{"compound": "W2As3TeSe3", "space_group": "P312", "system": "H interstitial (H(i))", "method": "the study of a defect (r2SCAN+rVV10, against HSE06's band edges)", "defect's formation energy in mid-gap, under the growth that favours it [eV]": 1.25}
{"compound": "AcLaP2", "space_group": "R-3m", "method": "r²SCAN", "volume [Å³/atom]": 29.7}
{"compound": "Sc33As8S32", "space_group": "C2/m", "method": "r2SCAN+rVV10", "magnetic moment [μB/atom]": 0.00}
{"compound": "FeMn4BaGeP2", "space_group": "P4/mmm", "method": "r²SCAN", "surface energy of the lowest termination of the easiest face [J/m²]": 0.69, "work function of the lowest termination of the easiest face [eV]": 1.66}
{"compound": "Ga2AgHf7", "space_group": "P4/mmm", "method": "r²SCAN", "magnetic moment [μB/atom]": 0.00}
{"compound": "BiLiNaCs", "space_group": "P-3m1", "method": "r2SCAN+rVV10", "formation energy [eV/atom]": -0.53}
{"compound": "AlCaGeN3", "space_group": "P21", "system": "(001)-oriented surface", "method": "r²SCAN", "semilocal electron affinity [eV]": 0.60, "semilocal ionisation energy [eV]": 4.43}
{"compound": "Ir2BaSb2", "space_group": "C2/c", "method": "r2SCAN+rVV10", "volume [Å³/atom]": 24.8}
{"compound": "Ti9N7", "space_group": "C2/m", "system": "dilute Cu dopant", "method": "r²SCAN", "heat of solution of Cu [eV]": 3.03, "heat of solution of Cu at saturation [eV]": 3.05, "change of volume by one atom of Cu [Å³]": -0.5}
{"compound": "GeIrO4", "space_group": "Cmmm", "method": "r²SCAN", "density [g/cm³]": 9.02, "energy above competing phases [meV/atom]": 99, "cohesive energy [eV/atom]": 5.01, "states at Fermi level [per eV per atom]": 0.24}
{"compound": "Al2(AsO4)(PO4)", "space_group": "P3221", "method": "r²SCAN", "volume [Å³/atom]": 13.3}
{"compound": "NaTl2BaB3O9", "space_group": "R3", "method": "HSE06", "computed band gap [eV]": 2.36}
{"compound": "Mn4Fe(OH)10F9·2H2O", "space_group": "P1", "method": "r2SCAN+rVV10", "shear modulus [GPa]": 20, "Young's modulus [GPa]": 51}
{"compound": "ZrCu2As2", "space_group": "P-3m1", "method": "r²SCAN", "density [g/cm³]": 7.15, "energy above competing phases [meV/atom]": -8, "cohesive energy [eV/atom]": 4.42, "states at Fermi level [per eV per atom]": 0.13}
{"compound": "Na2RbAs", "space_group": "Pmmn", "method": "r2SCAN+rVV10", "formation energy [eV/atom]": -0.50}
{"compound": "V2W4O17", "space_group": "C2/m", "method": "r2SCANh", "magnetic moment [μB/atom]": 0.00}